## otherwise H-passivated Si(110) surface, reaction SnCl4(g) → SnCl3* + Cl* (dissociative adsorption) at two top atoms that face each other across a trough (bare Si and bare Si), 1.25 nm² supercell
r2SCAN+rVV10 results
r(Sn-Si), bond formed, in the product geometry: 2.63 angstrom
r(Cl-Si), bond formed, in the product geometry: 2.09 angstrom

## OH-terminated α-cristobalite SiO<sub>2</sub>(101) with 4.9 OH nm⁻² as single silanols, reaction O-WCl5* + H → O-WCl4* + HCl (ligand's removal by a hydrogen atom; following O-H* + WCl6 → O-WCl5* + HCl; the grafted W is bonded to one O of the surface), cell area 1.63 nm²
r2SCAN+rVV10 results
energy of the slab's highest occupied state with respect to vacuum prior to reaction: -8.19 eV
E<sub>LUMO</sub> − E<sub>vac</sub> of the slab before reaction: -6.00 eV
vacuum-aligned highest occupied eigenvalue of the slab in the final state without any gas-phase product: -6.16 eV
slab LUMO energy relative to vacuum after the reaction step (any gaseous product removed): -5.17 eV

## the reaction vtms* → Si(CH3)3* + CH2CH* on Al/Cu-terminated θ-CuAl2(101), vtms: vinyltrimethylsilane, SiC5H12
optB88-vdW//rev-vdW-DF2 results
remark: not checked against measurements
reaction energy for separately adsorbed reactants and products: 0.13 eV

## TaC [Fm-3m], unsupported Ø 1.27 nm nanowire with [110] axial orientation, made, 36 atoms per unit cell, composition Ta<sub>18</sub>C<sub>18</sub>, T = 300 K, transport along the wire axis
PBEsol on rescaled r2SCAN geometries results
remark: not checked against measurements; functionals differ widely on its moments; its moments gain little, and may vanish with more k-points
G<sub>ball</sub> (ΔE<sub>F</sub> = -0.2 eV): 8.49 G₀
G<sub>ball</sub> (ΔE<sub>F</sub> = -0.1 eV): 8.66 G₀
G<sub>ball</sub> (ΔE<sub>F</sub> = +0.1 eV): 5.84 G₀
G<sub>ball</sub> (ΔE<sub>F</sub> = +0.2 eV): 6.63 G₀

## Sb-site-doped GaSb (F-43m) with 5.5×10²⁰ C atoms per cm³ (3.12% of that sublattice), periodically repeated neutral impurity, at the pure host's r2SCAN+rVV10 lattice constants, SOC not included
TASK on r2SCAN geometries results
remark: not checked against measurements
doped-to-undoped band velocity ratio at the Fermi surface, corrected for supercell band folding: 0.97
spectral weight retained by the unfolded band at E<sub>F</sub>: 92 %
contribution of carbon orbitals to the band on the Fermi surface (FS): 0.7 %
contribution of the replaced host atom to the band at the Fermi surface before doping: 2.4 %

## amorphous indium gallium oxide with an atomic In:Ga ratio of 2:1, In atom (bonded to 5 O; 3.42 Å from the defect) at interstitial H (charge +1; as a hydroxyl; nearest metals Ga at 2.3 Å, In at 2.4 Å, Ga at 2.6 Å, In at 3.0 Å and In at 3.4 Å)
DFT-r2SCAN results
remark: such values missed their lab check, which had only other elements; a learned potential made the glass
¹¹⁵In quadrupolar coupling constant C_Q: -130 MHz
quadrupolar asymmetry parameter η<sub>Q</sub>: 0.56

## 4H-SiC [P6<sub>3</sub>mc], complex formed by sulfur on the carbon site and vanadium on the silicon site, lowest-energy structure taken separately for each charge
DFT-r2SCAN results
remark: not checked against measurements
relaxation volume in charge state +1 with the Fermi level at the valence band maximum: 13.1 Å3
relaxation volume at charge +1, Fermi level at the bottom of the conduction band: 13.4 Å3
strain derivative of the defect formation energy, dE_f/dε, for biaxial tension in the (001) plane, q = +1, E<sub>F</sub> at the VBM: -471 meV/%
dE_f/dε (uniaxial stress ∥ [100], tensile ε > 0, q = +1, E<sub>F</sub> = E<sub>VBM</sub>): -188 meV/%

## C [Fd-3m], complex formed by magnesium at a substitutional site and silicon at a substitutional site, charge +1, spin 1/2, about Cs symmetry, nucleus: Mg with 9 C at 1.82 to 2.12 Å and 1 Si at 2.23 Å, part of the defect, 1.85 Å from the atom with the most spin
DD-PBE0 on HSE06 geometries results
remark: probably depends on the cell's size
magnesium-25 quadrupole coupling constant eQV_zz/h: -9.13 MHz
spin-up minus spin-down electron count in the atom's Voronoi cell: 0.023 electrons

## ZnO in the flat-layer P6_3/mmc-type hexagonal structure (planarity imposed), cation sites 4.17% occupied by Ge and 4.17% vacant for charge neutrality, zero external stress, random alloy modelled by one Zn<sub>44</sub>Ge<sub>2</sub>O<sub>48</sub> SQS
HSE06 on r2SCAN+rVV10 geometries results
remark: this method missed its lab check
calculated VBM–CBM gap (counting any defect levels): 2.6 eV

## monoclinic (P21/c) Hf0.5Zr0.5O2 with La on 12.5% of the cation sites and F on 6.25% of the anion sites, stress-free, one quasi-random Hf14Zr14La4O60F4 cell
r2SCAN+rVV10 results
average transverse effective charge Z*<sub>T</sub> of La: 4.33 e
average transverse effective charge Z*<sub>T</sub> of Hf: 5.12 e
average transverse effective charge Z*<sub>T</sub> of Zr: 5.20 e
average transverse effective charge Z*<sub>T</sub> of O: -2.59 e
average transverse effective charge Z*<sub>T</sub> of F: -1.56 e

## hexagonal La<sub>2</sub>O<sub>3</sub> [P-3m1], vanadium on the lanthanum site, N↑ − N↓ equivalent to 0 μB at q = +2 and 1 μB at q = +1
DFT-r2SCAN results
remark: the host also self-traps holes; such energies were too low in their lab check
photon energy of vertical emission on hole capture at charge +1, if radiative: 0.93 eV
vertical absorption energy for exciting a valence band electron to the defect at charge +2: 3.41 eV

## layer of atomic F on the Si-terminated tetragonal WSi2(112) surface, F at a coverage of 4.8 × 10¹⁸ atoms m⁻²
RPBE on rescaled rev-vdW-DF2 geometries results
remark: the same calculation in rev-vdW-DF2 missed its lab check on pure metals
average adsorption energy per F atom relative to HF(g) − ½ H<sub>2</sub>(g), negative if exothermic: -1.54 eV

## Ir(cod)Cp adsorbed on Ir(211) precovered with 1.6 (Cp) per nm², 1.82 nm² cell, cod: 1,5-cyclooctadiene
r2SCAN+rVV10//rev-vdW-DF2 results
remark: the same calculation in rev-vdW-DF2 missed its lab check on clean surfaces
formation energy (against Ir(cod)Cp(g)): -3.53 eV
adsorption energy relative to that on the clean surface (positive = destabilized): 1.06 eV

## gaseous MoCl(CO), name: carbonylchloromolybdenum
binary-encounter-Bethe (BEB) theory on G0W0 levels//ωB97X-D3(BJ) results
remark: not checked against measurements
Maxwellian EII rate coefficient at kT_e = 2 eV: 6.2e-16 m³/s
Maxwellian EII rate coefficient at kT_e = 3 eV: 4.2e-15 m³/s
Maxwellian EII rate coefficient at kT_e = 5 eV: 2.3e-14 m³/s
Maxwellian EII rate coefficient at kT_e = 10 eV: 1e-13 m³/s

## CuBr(110) facet, reaction Cu* + NH3(g) → Cu(NH3)* at a top Cu atom (originally bonded to 3 Br), 1.78 nm² supercell
RPBE//r2SCAN+rVV10 results
remark: not checked against measurements; the whole slab distorted, so it may not be the real surface
reaction energy of the ligand's uptake: -0.46 eV

## oxidative addition (OA) saddle point of the gas-phase reaction Mo(CH<sub>2</sub>CHCHCH<sub>2</sub>)<sub>2</sub> + SiH<sub>2</sub>Cl<sub>2</sub> → Mo(CH<sub>2</sub>CHCHCH<sub>2</sub>)<sub>2</sub>(SiH<sub>2</sub>Cl)Cl, triplet channel
ωB97X-D3(BJ) results
distance between the Si and Cl atoms of the bond being broken: 2.18 angstrom
Mayer bond index of the breaking Si···Cl bond: 0.81
bond-forming Mo···Si distance: 2.87 angstrom
Mayer bond index for the forming Mo-Si bond: 0.29
bond-forming Mo···Cl distance: 2.46 angstrom
Mayer bond index for the forming Mo-Cl bond: 0.51

## amorphous In<sub>2</sub>O<sub>3</sub> with an amorphous HfO<sub>2</sub> overlayer, O atom (bonded to 1 Hf at 2.09 Å and 3 In at 2.22 to 2.39 Å; 2.3 Å from the defect's centre; 2.1 Å into the amorphous In2O3 from the interface) at an O vacancy (charge +2; 2.6 Å into the amorphous In2O3 from the interface) in a stack
r2SCAN ΔSCF on HSE06 geometries results
remark: atoms' shifts narrowly missed their lab check; one small model of the interface; includes a wider rearrangement of the stack
core-level shift (CLS) of O 1s from its mean binding energy inside the pristine (defect-free) amorphous In<sub>2</sub>O<sub>3</sub>: 0.51 eV

## SiH<sub>3</sub>Cl* → SiH<sub>2</sub>Cl* + H* step on Si-terminated t-MoSi<sub>2</sub>(112) at a CO precoverage of 9.7 nm⁻², supercell area of 1.24 nm²
optB88-vdW//rev-vdW-DF2 results
remark: the same calculation in rev-vdW-DF2 missed its lab check on clean surfaces' barriers; the surface itself rearranges; the layer rearranges into a lower form than its reference; an adsorbed state may be short-lived; the layer has a lower arrangement that the search missed; counts from the reactant's rearranged layer; the top may be too high, as its layer is in a higher form than the reactant's; may include a further rebuilding of the surface; the top lies below the separated reactants or products
activation energy (E<sub>a</sub>) relative to the adsorbed reactant state: 1.36 eV

## monoclinic ZrO<sub>2</sub> [P2<sub>1</sub>/c], technetium on the zirconium site, charge +3, atom: Zr with 7 O at 2.04 to 2.34 Å, 4.0 Å from the defect
r2SCAN ΔSCF results
remark: such values missed their lab check, which had only other elements
Zr 3d BE shift vs. pristine crystal: 0.69 eV
initial-state term of ΔE<sub>B</sub>(Zr 3d) (defective minus perfect crystal): 0.71 eV
final-state contribution to the Zr 3d core-level shift relative to the perfect crystal: -0.02 eV

## ZnO(10-10) (wurtzite, clean surface), surface Zn atom (bonded to 3 O, and to F of the adsorbate; 0.2 Å above the adsorbate-free surface's top heavy atom; one of 2 alike) beside reacted ClF3 (split into ClF2 (on O and Zn) and F (on Zn)), θ = 0.75 nm⁻²
r2SCAN ΔSCF on r2SCAN+rVV10 geometries results
remark: its lab check passed, but had no case like this; other products may be lower
Zn 2p3/2 binding energy shift relative to the substrate peak: 0.84 eV
initial-state contribution to the Zn 2p3/2 core-level shift relative to the substrate peak: 0.37 eV
Zn 2p3/2 final-state shift vs. the substrate line: 0.47 eV

## [RuO<sub>3</sub>(C<sub>2</sub>H<sub>5</sub>NO<sub>2</sub>)(H<sub>2</sub>O)]⁰(aq), trigonal bipyramidal, triplet, ligand bound by 1 amine N, protonated at carboxyl O; ligand, in any protonation state: glycinate
B3LYP-D4/C-PCM with no outer waters results
Ru-N(amino) bond length: 2.088 angstrom
Ru–O bond length for the oxo ligand: 1.743 angstrom
Ru–OH2 bond length: 2.183 angstrom

## silicon diffusing along a symmetric Σ3 (112)[1-10] tilt grain boundary in BCC molybdenum
DFT-r2SCAN results
remark: this method missed its lab check
Arrhenius activation energy for diffusion along [1-10], including any point-defect formation term: 4.00 eV
Arrhenius activation energy for diffusion along [11-1], including any point-defect formation term: 3.91 eV
activation energy difference relative to bulk diffusion, along the easiest direction: -0.33 eV
effective boundary activation energy with segregation, Q<sub>gb</sub> + E<sub>seg</sub>, minus the bulk activation energy (lowest-Q direction): -0.52 eV

## LiNbO3-type LiTaO<sub>3</sub>, manganese on the tantalum site
DFT-HSE06 results
remark: a less sure level; less sure for a partly filled d or f shell; a charge may not be stable; the host's gap is unsure; this method missed its lab check
transition level ε(2+/+) measured from the VBM: 1.04 eV
transition level ε(2+/+) measured down from the CBM: 4.39 eV
transition level ε(+/0) measured from the VBM: 1.10 eV
transition level ε(+/0) measured down from the CBM: 4.32 eV
transition level ε(0/−) measured from the VBM: 1.20 eV
transition level ε(0/−) measured down from the CBM: 4.23 eV

## oxygen interstitial close to the amorphous Hf<sub>0.5</sub>Zr<sub>0.5</sub>O<sub>2</sub>/amorphous SiO<sub>2</sub> interface, 5.8 Å deep in the amorphous Hf<sub>0.5</sub>Zr<sub>0.5</sub>O<sub>2</sub> measured from interface #2, number of bonds: 2 to O for charge +2 e, 1 to Hf and 2 to Zr for charge -2 e
DFT-HSE06 results
remark: one site in one model; a metastable level; the defect moves or rebonds away from this site; not converged with the cell's size; its depth differs with its charge; this method missed its lab check
(-1/-2) charge transition level above the a-Hf<sub>0.5</sub>Zr<sub>0.5</sub>O<sub>2</sub> VBM: 1.22 eV
CTL (-1/-2) depth below the a-Hf<sub>0.5</sub>Zr<sub>0.5</sub>O<sub>2</sub> CBM: 4.09 eV
(-1/-2) charge transition level above the a-SiO<sub>2</sub> VBM: 1.80 eV
CTL (-1/-2) depth below the a-SiO<sub>2</sub> CBM: 5.67 eV